| compound | system | method | remark | result |
|---|---|---|---|---|
| F on O's site in amorphous In-Zn oxide (In:Zn = 1:2) | at an O site originally bonded to Zn at 2.02 Å, In at 2.09 Å, In at 2.13 Å, Zn at 2.22 Å | DD-PBE0 | a learned potential made the glass; not checked against measurements; one site in one model; may include the glass's own relaxation; the ion has left its site, so it's more like an interstitial near a neutral vacancy | (+1/-1) thermodynamic transition level below the conduction band edge 0.09 eV |
| molecular O<sub>2</sub> trapped interstitially in an amorphous In/Ga/Zn oxide, In:Ga:Zn = 1:4:1 | located by a void, where at net charge 0 it sits as triplet molecular O<sub>2</sub>, one end forming a 2.44 Å Zn–O bond and the other O free of metal bonds | r2SCAN | a learned potential made the glass; not checked against measurements, and a related check on crystals missed; one site in one model | (0/-2) thermodynamic transition level below the conduction band edge 0.71 eV; (0/-1) thermodynamic transition level below the conduction band edge 0.49 eV; (-1/-2) thermodynamic transition level below the conduction band edge 0.94 eV |